aluminum [Fm-3m], H–H interstitial–interstitial complex, supercell of 108 sites, d(H–H) = 1.99 Å, 2 host neighbors in common, CN(H–Al) = 4 each; RPBE on rescaled r2SCAN geometries (remark: not checked against measurements; takes r2SCAN's k-mesh correction, which is too large for this functional); binding energy (positive if they attract) 0.062 eV
ruthenium [P6_3/mmc], H–H interstitial–interstitial complex, supercell of 96 sites, d(H–H) = 2.71 Å, 2 host neighbors in common, CN(H–Ru) = 6 each; RPBE on rescaled r2SCAN geometries (remark: not checked against measurements); binding energy (positive if they attract) 0.000 eV
free-standing defect-free H-phase MoS2 monolayer with one Ir adatom, at 2% biaxial tensile strain; HSE06+rVV10 on r2SCAN+rVV10 geometries (remark: the same calculation in r2SCAN+rVV10 missed its lab check); binding energy (at its deepest site, against the free atom, positive if bound) 3.15 eV; energy relative to the free atom (at the transition state for passing through) -1.52 eV
single Bi atom on free-standing monolayer 1H-MoS2 with a single Mo vacancy; HSE06+rVV10 on r2SCAN+rVV10 geometries (remark: the same calculation in r2SCAN+rVV10 missed its lab check); binding energy (at its deepest site, against the free atom, positive if bound) 4.76 eV; energy relative to the free atom (at the transition state for passing through) -2.68 eV; energy relative to an adatom on the pristine sheet (at its deepest site) -4.39 eV; energy relative to an adatom on the pristine sheet (at the transition state for passing through) -2.31 eV
one W atom on free-standing graphene with a 21.8° tilt boundary of pentagons and heptagons; HSE06+rVV10 on r2SCAN+rVV10 geometries (remark: the same calculation in r2SCAN+rVV10 missed its lab check); binding energy (at its deepest site, against the free atom, positive if bound) 1.19 eV; energy relative to the free atom (at the transition state for passing through) 2.19 eV; energy relative to an adatom on the pristine sheet (at its deepest site) -0.63 eV; energy relative to an adatom on the pristine sheet (at the transition state for passing through) 2.74 eV
Li single atom on a free-standing 1H-TaS2 monolayer with a single O-for-S substitution in the top S layer; rev-vdW-DF2 (remark: the same calculation in r2SCAN+rVV10 missed its lab check); binding energy (at its deepest site, against the free atom, positive if bound) 3.74 eV; energy relative to the free atom (at the transition state for passing through) 0.19 eV; energy relative to bulk Li (at its deepest site) -2.18 eV; energy relative to bulk Li (at the transition state for passing through) 1.75 eV; energy relative to an adatom on the pristine sheet (at its deepest site) -0.15 eV; energy relative to an adatom on the pristine sheet (at the transition state for passing through) 3.77 eV
Pt adatom on suspended graphene with a V4 vacancy (a C atom plus its three nearest neighbours); RPBE on r2SCAN+rVV10 geometries (remark: the same calculation in r2SCAN+rVV10 missed its lab check); binding energy (at its deepest site, against the free atom, positive if bound) 3.95 eV; energy relative to an adatom on the pristine sheet (at its deepest site) -2.86 eV
one V atom on suspended graphene with a V2 defect whose 4 dangling-bond atoms are exchanged alternately for N and O; RPBE on r2SCAN+rVV10 geometries (remark: the same calculation in r2SCAN+rVV10 missed its lab check); binding energy (at its deepest site, against the free atom, positive if bound) 3.76 eV; energy relative to the free atom (at the transition state for passing through) -3.54 eV; energy relative to an adatom on the pristine sheet (at its deepest site) -3.10 eV; energy relative to an adatom on the pristine sheet (at the transition state for passing through) -2.88 eV
single Co adatom on suspended graphene containing a H-passivated divacancy, one H on each of its 4 edge atoms; RPBE on r2SCAN+rVV10 geometries (remark: the same calculation in r2SCAN+rVV10 missed its lab check); binding energy (at its deepest site, against the free atom, positive if bound) 1.41 eV; energy relative to the free atom (at the transition state for passing through) -0.04 eV; energy relative to an adatom on the pristine sheet (at its deepest site) -1.27 eV; energy relative to an adatom on the pristine sheet (at the transition state for passing through) 0.09 eV
one Sb atom on free-standing monolayer 1H-WS2 with two neighbouring empty S columns; r2SCAN+rVV10 (remark: this method missed its lab check); binding energy (at its deepest site, against the free atom, positive if bound) 3.15 eV; energy relative to the free atom (at the transition state for passing through) 0.60 eV; energy relative to bulk Sb (at its deepest site) -0.35 eV; energy relative to bulk Sb (at the transition state for passing through) 3.39 eV; energy relative to an adatom on the pristine sheet (at its deepest site) -2.91 eV; energy relative to an adatom on the pristine sheet (at the transition state for passing through) 0.84 eV
lone magnesium atom on a free-standing one-layer 1H-NbS2 membrane with one vacant S column (two S atoms missing); rev-vdW-DF2 (remark: the same calculation in r2SCAN+rVV10 missed its lab check); binding energy (at its deepest site, against the free atom, positive if bound) 2.52 eV; energy relative to the free atom (at the transition state for passing through) -0.57 eV; energy relative to bulk Mg (at its deepest site) -1.15 eV; energy relative to bulk Mg (at the transition state for passing through) 0.80 eV; energy relative to an adatom on the pristine sheet (at its deepest site) 0.38 eV; energy relative to an adatom on the pristine sheet (at the transition state for passing through) 2.32 eV
one Mn atom on free-standing monolayer 1H-WS2 with a vacancy of one W and three of its S neighbours (cut from the upper face); r2SCAN+rVV10 (remark: this method missed its lab check); binding energy (at its deepest site, against the free atom, positive if bound) 4.53 eV; energy relative to bulk Mn (at its deepest site) -1.07 eV; energy relative to an adatom on the pristine sheet (at its deepest site) -3.90 eV
Mg single atom on a free-standing 1H-WSe2 monolayer with a single O-for-Se substitution in the top Se layer; rev-vdW-DF2 on r2SCAN+rVV10 geometries (remark: the same calculation in r2SCAN+rVV10 missed its lab check); binding energy (at its deepest site, against the free atom, positive if bound) 0.79 eV; energy relative to the free atom (at the transition state for passing through) 3.87 eV; energy relative to an adatom on the pristine sheet (at its deepest site) -0.54 eV; energy relative to an adatom on the pristine sheet (at the transition state for passing through) 4.13 eV
K adatom on a free-standing 1H-TaS2 monolayer containing a single top-layer S vacancy; r2SCAN+rVV10 on rev-vdW-DF2 geometries (remark: this method missed its lab check; noisy, as this method makes the sheet falsely magnetic; a site away from the opening is lower); binding energy (at its deepest site, against the free atom, positive if bound) 3.33 eV; energy relative to an adatom on the pristine sheet (at its deepest site) 0.18 eV
one Re atom on substrate-free graphene with a V6 hole (one C6 ring removed) and one F attached to each of its 6 rim atoms; rev-vdW-DF2 on r2SCAN+rVV10 geometries (remark: the same calculation in r2SCAN+rVV10 missed its lab check; a second code binds it more weakly; a lower state that displaces an atom of the sheet isn't counted); binding energy (at its deepest site, against the free atom, positive if bound) 0.57 eV
Ag single atom on free-standing 1L 1H-MoS2 with an opposite-face S divacancy at minimum separation, at 6% biaxial tensile strain; HSE06+rVV10 on r2SCAN+rVV10 geometries (remark: the same calculation in r2SCAN+rVV10 missed its lab check); binding energy (at its deepest site, against the free atom, positive if bound) 3.65 eV; energy relative to the free atom (at the transition state for passing through) -3.29 eV; energy relative to an adatom on the pristine sheet (at its deepest site) -2.07 eV; energy relative to an adatom on the pristine sheet (at the transition state for passing through) -1.71 eV
Ti adatom on freestanding 1H-MoS2 (monolayer) with one Mo atom substituted by Nb; r2SCAN+rVV10 (remark: this method missed its lab check); binding energy (at its deepest site, against the free atom, positive if bound) 4.09 eV; energy relative to the free atom (at the transition state for passing through) -0.69 eV; energy relative to bulk Ti (at its deepest site) 0.79 eV; energy relative to bulk Ti (at the transition state for passing through) 4.18 eV; energy relative to an adatom on the pristine sheet (at its deepest site) -1.65 eV; energy relative to an adatom on the pristine sheet (at the transition state for passing through) 1.75 eV
one Fe atom on free-standing monolayer 1T-PtSe2 with one Pt vacancy; rev-vdW-DF2 on r2SCAN+rVV10 geometries (remark: the same calculation in r2SCAN+rVV10 missed its lab check; may not be converged; the atom pulls one of the sheet's from its place; a much deeper state that heals the lattice may be missing); binding energy (at its deepest site, against the free atom, positive if bound) 7.20 eV; energy relative to an adatom on the pristine sheet (at its deepest site) -4.97 eV
single Mn adatom on a free-standing pristine 1T-ZrS2 monolayer; rev-vdW-DF2 on r2SCAN+rVV10 geometries (remark: the same calculation in r2SCAN+rVV10 missed its lab check; may not be converged); binding energy (at its deepest site, against the free atom, positive if bound) 2.95 eV; energy relative to the free atom (at the transition state for passing through) -0.40 eV
single Fe atom on free-standing ML 1H-WSe2 with an in-plane Se divacancy, both vacancies in the top face at adjacent sites; r2SCAN+rVV10 (remark: this method missed its lab check); binding energy (at its deepest site, against the free atom, positive if bound) 4.00 eV; energy relative to the free atom (at the transition state for passing through) -1.05 eV; energy relative to bulk Fe (at its deepest site) 0.89 eV; energy relative to bulk Fe (at the transition state for passing through) 3.84 eV; energy relative to an adatom on the pristine sheet (at its deepest site) -2.71 eV; energy relative to an adatom on the pristine sheet (at the transition state for passing through) 0.24 eV
one Li atom on free-standing pristine monolayer 1H-MoS2, at 4% biaxial tension; rev-vdW-DF2 on r2SCAN+rVV10 geometries (remark: the same calculation in r2SCAN+rVV10 missed its lab check); binding energy (at its deepest site, against the free atom, positive if bound) 2.31 eV; energy relative to the free atom (at the transition state for passing through) 1.32 eV
one In atom on unsupported 1T-PtSe2 monolayer with one missing Pt atom; RPBE on r2SCAN+rVV10 geometries (remark: the same calculation in r2SCAN+rVV10 missed its lab check; a much deeper state that heals the lattice may be missing; a lower state that displaces an atom of the sheet isn't counted); binding energy (at its deepest site, against the free atom, positive if bound) 1.90 eV; energy relative to an adatom on the pristine sheet (at its deepest site) -0.80 eV
single Ag adatom on a free-standing pristine 1T-PtS2 monolayer; HSE06+rVV10 on r2SCAN+rVV10 geometries (remark: the same calculation in r2SCAN+rVV10 missed its lab check); binding energy (at its deepest site, against the free atom, positive if bound) 1.20 eV
Cu [Fm-3m], Ti-O pair (Ti on Cu's site and interstitial O), 108-site supercell, 1.81 Å apart, sharing 3 host neighbours, O beside 3 Cu; RPBE on rescaled r2SCAN geometries (remark: not checked against measurements); binding energy (positive if they attract) 1.152 eV